HfAlN [Pmn2_1] by PET-OMAD-S (machine-learned potential) → minimum optical phonon frequency ω_min at the Γ point (imaginary modes negative) 89.73 cm^-1
WMoAl10 [P312] by EAM (force field) → minimum optical phonon frequency ω_min at the Γ point (imaginary modes negative) 46.39 cm^-1
FeAsI [Pmn2_1] by r2SCAN → minimum optical phonon frequency ω_min at the Γ point (imaginary modes negative) 103.5 cm^-1
cubic perovskite PbTiO3 by PBE → minimum optical phonon frequency ω_min at the Γ point (imaginary modes negative) -197.5 cm^-1
WO3 [Pm-3m], +0.8% (110) biaxial strain by PET-OMat-S (machine-learned potential) → minimum optical phonon frequency ω_min at the Γ point (imaginary modes negative) -102.6 cm^-1
Sb2Te3 [R-3m], +4.5% uniaxial strain along [11-20], other dimensions held by PET-OMat-S+D3(BJ) (machine-learned potential) → minimum optical phonon frequency ω_min at the Γ point (imaginary modes negative) 46.12 cm^-1
W2Re [Fmmm] by PBEsol → minimum optical phonon frequency ω_min at the Γ point (imaginary modes negative) 96.99 cm^-1
In5BN6 [Pmm2] by GFN1-xTB (tight binding) → minimum optical phonon frequency ω_min at the Γ point (imaginary modes negative) -501.2 cm^-1
Sb2SSeI2 [Pmn2_1] by SevenNet-0+D3(BJ) (machine-learned potential) → minimum optical phonon frequency ω_min at the Γ point (imaginary modes negative) 24.20 cm^-1
Ga3AlSb2As2 [P-4m2] by SevenNet-l3i5 (machine-learned potential) → minimum optical phonon frequency ω_min at the Γ point (imaginary modes negative) 53.85 cm^-1
tetragonal WSi2 [I4/mmm] by PBEsol → minimum optical phonon frequency ω_min at the Γ point (imaginary modes negative) 262.3 cm^-1
Al4PAs3 [P-43m] by PBEsol → minimum optical phonon frequency ω_min at the Γ point (imaginary modes negative) 94.27 cm^-1